[TASK] Au2GaTe3 (space group Cc), (010) surface, 19.7 Å film: work function = 5.02 eV
[PBEsol] YLuCu4O8 (space group I-4): density of states within about 0.4 eV of the Fermi level = 0.399 states/eV per atom, spin polarisation near the Fermi level = 25.70 %, largest spin moment on one atom = 0.228 μB, energy of mixing from LuCu2O4 and YCu2O4 in the I41/a structure = 0.196 meV/atom
[r2SCAN] RhPdCuIn (space group F-43m), neutral Pd vacancy, 32-atom cell, from the pure elements: defect formation energy = 1.30 eV
[rVV10] trigonal PtTiNb2S8 (space group P3m1), tungsten substitutional on niobium (W_Nb) (site 2 of 2), sublattice concentration 1/8: density of states within about 0.4 eV of the Fermi level = 0.399 states/eV per atom
[r2SCAN+rVV10] tetragonal FeNi14Si (space group P4/mmm): density of states within about 0.4 eV of the Fermi level = 0.975 states/eV per atom, spin polarisation near the Fermi level = -64.59 %, largest spin moment on one atom = 3.146 μB
[DD-r2SCANH] rhombohedral Na2Li2SrP2 (space group R-3m): computed widest gap near the Fermi level = 2.277 eV, computed gap between filled and empty levels = 2.277 eV
[HSE06] monoclinic CoCu3Sn6 (space group P21/c), (001)-oriented surface, 9.1 Å thick layer: work function = 4.17 eV
[r2SCAN+rVV10] tetragonal Ta4Cr (space group I4/m), (100)-oriented surface, 10.8 Å thick layer: density of states within about 0.2 eV of the Fermi level = 1.052 states/eV per atom
[TASK] monoclinic Sr2Ag2ZrS5 (space group C2/m), (010)-oriented surface, 5.8 Å thick layer: ionization energy = 4.69 eV
[PBEsol] rhombohedral Cd3PbTa4O14 (space group R-3m): energy of formation = -2.33 eV/atom
[mBEEF] tetragonal Ba4CuZn (space group P4/mmm), (101)-oriented surface, 11.5 Å thick layer: work function = 2.45 eV
[r2SCAN] orthorhombic ordered In0.375Ga0.625P (space group Amm2), neutral missing phosphorus atom (v_P) (site 2 of 5), 32-atom supercell: net spin moment of the cell = 0.937 μB, largest spin moment on one atom = 0.099 μB
[rev-vdW-DF2] Cu3AsS4 (space group Pmn21), In substituting for Cu (site 2 of 2), 1 in 12 (remark: doubtful: it includes the strain energy of another functional's geometry): substitution energy = -0.10 eV
[r2SCAN+D3(BJ)] orthorhombic SiSe2 (space group Ibam), Mg substituting for Si, 1 in 12 (remark: doubtful: the moment doesn't fit the electron count, so bands are partly filled on this k-mesh): net spin moment of the cell = 1.792 μB, largest spin moment on one atom = 0.156 μB
[PET-MAD-S 1.6 (machine-learned potential)] monoclinic Pb2HgSnSe4 (space group P2/m): energy of formation = -0.47 eV/atom
[PBEsol] tetragonal RuIn3 (space group P42/mnm), (100)-oriented surface, 7.0 Å thick layer: computed band gap = 0.00 eV